The H_C defect in 3C-silicon carbide (1E20 defects/cm3 of charge +1, H shifted off its lattice site (interstitial-like, adjacent vacancy), phonon scattering by carriers not included) was studied in PBEsol (partly with r²SCAN force constants) + T-matrix and Boltzmann transport (remark: the same calculation in r2SCAN missed its lab check on dopants that give free carriers; the defect's scattering is probably a little low; may not be converged in the phonon mesh; from a small supercell, whose images affect the defect strongly), where its lattice thermal conductivity at 300 K (free paths limited by boundaries to 20 nm) equals 27.9 W/(m K), its lattice thermal conductivity at 300 K (free paths limited by boundaries to 100 nm) equals 55.3 W/(m K) and its lattice thermal conductivity at 300 K (free paths limited by boundaries to 1000 nm) equals 83.4 W/(m K).